With PBEsol, we obtain for Co4Pt (I4/m) an electronic density of states near the Fermi level (within about 0.4 eV) of 1.150 states/eV per atom, a spin polarisation of the electronic states near the Fermi level of -54.17 % and a maximum atom-resolved spin moment of 1.705 μB.
Calculations on NaO3 (P21) with PET-OMat-S (machine-learned potential) (remark: without LO-TO splitting) yield a maximum zone-center phonon frequency (no LO-TO splitting) of 1053 cm⁻¹.
Calculations on AlInSc2N4 (R-3m) (ε_biax = +0.75% in the (0001) plane) with HSE06 yield a calculated minimum direct band gap of 3.409 eV.
With PBEsol+D3, we obtain for Al2B (P-3m1) an electronic density of states near the Fermi level (within about 0.2 eV) of 0.271 states/eV per atom.
Calculations on Zr3Hf5O4 (Cm) with r2SCAN yield a V/N of 15.5 Å3/atom.
Calculations on MoZnF6 (R-3) with HSE06 yield a maximum atom-resolved spin moment of 1.291 μB.
Calculations on Co2P2SeS (P21) with HSE06 yield a calculated E_g of 1.82 eV.
Calculations on TlPbCsCl6 (P312) (ε_biax = +1% in the (11-20) plane) with MACE-MPA-0 (machine-learned potential) yield a V/N of 41.7 Å3/atom.
Calculations on CuBa4NaC2O10 (I-42m) (under 12 GPa pressure) with LDA yield a calculated minimum direct band gap of 1.921 eV.
With MACE-MPA-0 (machine-learned potential), we obtain for SrCaSb2As2 (Pm) a lowest ω_opt(Γ) (< 0 if imaginary) of 32.96 cm⁻¹.
With vdW-DF-cx, we obtain for GaCuNiLa (R3m) a V/N of 18.4 Å3/atom.
Calculations on NaBO2 (Cmc21) (+1.5% uniaxial deformation along [010]) with PBEsol yield a calculated E_g of 4.28 eV.